## H-terminated Si(100)-(2×1) (one H per dimer atom), F atom (in F4S, which has no bond to the surface; bonded to S; F-S 1.68 Å; one of 2 alike) of reacted SF6 (split into F4S (with no bond to the surface) and 2 × F (on Si)), at a coverage of 0.85/nm²
r2SCAN ΔSCF on r2SCAN+rVV10 geometries results
remark: its lab check passed, but had no case like this; other products may be lower; less sure, as electrons probably drifted into a level that the hole pulls down
F 1s binding energy (referenced to the vacuum level of the adsorbate-free surface, calibrated to one measured line): 690.53 eV

## gas-phase dissociation SiMe(OMe)2 → Si(OMe)2 + CH3
CCSD(T)//ωB97X-D3(BJ) results
remark: not checked against measurements
energy required to break the bond at T = 0 K: 1.65 eV

## adlayer of C6H6 on Al-terminated γ-TiAl(110), A = 1.83 nm²
r2SCAN+rVV10//rev-vdW-DF2 results
remark: not checked against measurements; at best metastable in rev-vdW-DF2; a forced packing, past saturation; the program warned about an electronic state; the slab's lower magnetic state isn't used
average binding energy per adsorbate at 4.4 per nm², with negative meaning bound: 1.49 eV

## gas-phase reaction RhH(PF3)4 → Rh(PF3)4 + H
rev-vdW-DF2//PBE0-D3(BJ) results
remark: not checked against measurements
ΔH_298K of reaction: 309.8 kJ mol⁻¹

## gas-phase reaction ZnH(NHtBu) → Zn + tBuNH2
transition-state theory on ωB97M-V//PBE0-D3(BJ) results
remark: not checked against measurements; spin-contaminated
log10 of the high-pressure-limit rate constant in s⁻¹ at 200 °C: -16.9
log10 of the high-pressure-limit rate constant in s⁻¹ at 300 °C: -11.6
log10 of the high-pressure-limit rate constant in s⁻¹ at 400 °C: -7.9

## O-transfer step from adsorbed CHCO to the Ir(111) surface, CHCO* → CHC* + O*
harmonic transition-state theory on optB88-vdW//rev-vdW-DF2 results
remark: the same calculation in rev-vdW-DF2 missed its lab check on barriers
log10(k1/s⁻¹), forward step, T = 200 °C: -8.6
log10(k1/s⁻¹), forward step, T = 300 °C: -4.9
log10(k1/s⁻¹), forward step, T = 400 °C: -2.3
log10 of the reverse reaction rate per site in s⁻¹ at unit coverages and 300 °C: 1.5

## dissociation of an isolated ZnCl(NSi2H6) molecule into Zn(NSi2H6) and Cl⁻ upon capture of a free electron
r2SCAN-D4//ωB97X-D3(BJ) results
remark: not checked against measurements
thermochemical onset at 0 K: 0.91 eV

## adsorbate-free Al(111), Al atom (bonded to 3 Cl, and to Al of the surface) of intact adsorbed AlCl3, at a coverage of 0.91/nm²
r2SCAN ΔSCF on r2SCAN+rVV10 geometries results
remark: its lab check passed, but had no case like this
Al 2p3/2 core-level binding energy (CLBE, Fermi-level reference, aligned to one measured peak): 74.03 eV
binding energy offset of the aluminum 2p3/2 photoemission peak from the substrate's own peak: 1.37 eV
Al 2p3/2 CLS in the initial-state approximation, relative to the substrate peak: 0.82 eV
final-state contribution to the Al 2p3/2 core-level shift relative to the substrate peak: 0.55 eV

## Br⁻ + SiFClBr⁺ ion-pair channel of gas-phase SiFClBr2 under electron impact
CCSD(T)//ωB97X-D3(BJ) results
remark: not checked against measurements
thermochemical onset at 0 K: 8.71 eV

## the aqueous equilibrium [MoOF(OH)3]⁻ + HF ⇌ [MoOF2(OH)2]⁻ + H2O
r2SCAN-D4/SMD//B3LYP-D4 with 12 explicit outer waters results
remark: not checked against measurements, and ωB97M-V/SMD's mean absolute error on binding constants is 1.8 log units
log K value for the reaction at 25 °C: 3.6

## amorphous In-Ga-O with In:Ga = 1:1, O atom (bonded to 1 In and 2 Ga; 1.70 Å from the defect) at interstitial H (charge -1; as a hydroxyl; nearest metals Ga at 2.5 Å, Ga at 2.5 Å, Ga at 2.5 Å, In at 2.5 Å and Ga at 3.1 Å)
HSE06 on r2SCAN geometries results
remark: such values missed their lab check; a learned potential made the glass; metals trap two of the electrons, and in HSE06 such forms are almost never as stable as charge +1; includes a lasting rearrangement of the glass; the sign means little, as η is near 1
¹⁷O quadrupole coupling constant (C_Q): 3.90 MHz

## amorphous 2:1:2 indium-gallium-zinc oxide, In atom (bonded to 6 O at 2.10 to 2.29 Å), no defects, quench #4
r2SCAN with semicore states results
remark: such values missed their lab check, which had only other elements; a learned potential made the glass
nuclear quadrupole interaction constant C_Q(¹¹⁵In): -127 MHz

## amorphous SiO2 with 4.1 OH per nm², reaction O-[C3H9Si]* + InMe3 → O-InMe2* + [C3H9Si]Me (InMe3 = trimethylindium) at a full inhibitor layer of (dimethylamino)trimethylsilane (bound by SiMe3(NMe2) + H* → SiC3H9* + C2H7N; 2.8 per nm²), less one molecule per cell,, 1.45 nm² cell
optB88-vdW//r2SCAN+rVV10 results
remark: not checked against measurements; one patch of a glass that a learned potential made; the slab has a lower form
ETS relative to the separated reactants: 1.45 eV
activation barrier relative to the adsorbed state: 2.21 eV
energy of the adsorbed products relative to the separated reactants: -0.52 eV
reaction energy between isolated reactants and isolated products: 0.25 eV

## RuCpEt(CO)2 adsorbed on β-Si3N4(0001) with 6.0 NH2 and 6.0 NH per nm², adsorbed as the whole molecule, 0.67 per square nanometre
r2SCAN+rVV10 results
remark: not checked against measurements
adsorption energy, negative when adsorption is favourable: -0.62 eV

## clean tungsten (110) surface, (tert-butylimido)tris(dimethylamido)tantalum adsorbed on a full inhibitor layer of (dimethylamino)trimethylsilane (bound by SiMe3(NMe2) → SiC5H14N* + ½ H2; 2.0 per nm²), less one molecule per cell,, supercell area of 1.48 nm²
r2SCAN+rVV10 results
closest N···W contact, N of the molecule to W of the surface: 2.06 angstrom
closest Ta···W contact, Ta of the molecule to W of the surface: 2.72 angstrom
vertical distance of the precursor's Ta above the undisturbed layer's highest heavy atom: -2.2 angstrom
adsorbate net charge from Bader analysis: -0.88 e

## an adatom of Cl on free-standing monolayer PdSe2 (pentagonal)
r2SCAN+rVV10 results
stable charge state at midgap Fermi level: 0.00 e